Simulation summary

AlTa₈ in #139 by r2SCAN => elongation of the crystal's equilibrium form 1.06, equilibrium crystal shape (ECS) flatness 1, Wulff area fraction of the main facet family 34.5 %, weighted surface energy γ̄ (Wulff shape) 2.55 J m⁻², ΔEf (5 nm particle) 0.301 eV atom⁻¹, sphericity of the Wulff shape 0.96
CoMg in #227 by r2SCAN => elongation of the crystal's equilibrium form 1, equilibrium crystal shape (ECS) flatness 1, weighted surface energy γ̄ (Wulff shape) 1.224 J m⁻², ΔEf (5 nm particle) 0.193 eV atom⁻¹, sphericity of the Wulff shape 0.92
Bi₂S in #164 by r2SCAN+D4 => elongation of the crystal's equilibrium form 1, equilibrium crystal shape (ECS) flatness 2.19, Wulff area fraction of the main facet family 47 %, weighted surface energy γ̄ (Wulff shape) 0.34 J m⁻², ΔEf (5 nm particle) -0.118 eV atom⁻¹, sphericity of the Wulff shape 0.83
Co₄GaY₄ in #12 by r2SCAN => elongation of the crystal's equilibrium form 1.06, equilibrium crystal shape (ECS) flatness 1.266, Wulff area fraction of the main facet family 21 %, weighted surface energy γ̄ (Wulff shape) 1.26 J m⁻², ΔEf (5 nm particle) -0.019 eV atom⁻¹, sphericity of the Wulff shape 0.93
LiLuW2O8 in P2/c by r2SCAN => elongation of the crystal's equilibrium form 1.323, equilibrium crystal shape (ECS) flatness 1.16, Wulff area fraction of the main facet family 29 %, weighted surface energy γ̄ (Wulff shape) 0.65 J m⁻², ΔEf (5 nm particle) -2.672 eV atom⁻¹, sphericity of the Wulff shape 0.89
Ba₃BiO in #221 by r2SCAN+rVV10 (remark: with most of the surface rearranged) => elongation of the crystal's equilibrium form 1, equilibrium crystal shape (ECS) flatness 1, Wulff area fraction of the main facet family 57 %, weighted surface energy γ̄ (Wulff shape) 0.488 J m⁻², ΔEf (5 nm particle) -1.632 eV atom⁻¹, sphericity of the Wulff shape 0.97
Dy3Hg4Cd in R-3m by r2SCAN+rVV10 => elongation of the crystal's equilibrium form 1, equilibrium crystal shape (ECS) flatness 1.053, Wulff area fraction of the main facet family 22 %, weighted surface energy γ̄ (Wulff shape) 1.18 J m⁻², ΔEf (5 nm particle) -0.337 eV atom⁻¹, sphericity of the Wulff shape 0.96
AlC₄Ti₃ in #221 by r2SCAN => elongation of the crystal's equilibrium form 1, equilibrium crystal shape (ECS) flatness 1, Wulff area fraction of the main facet family 93 %, weighted surface energy γ̄ (Wulff shape) 1.661 J m⁻², ΔEf (5 nm particle) -0.400 eV atom⁻¹, sphericity of the Wulff shape 0.83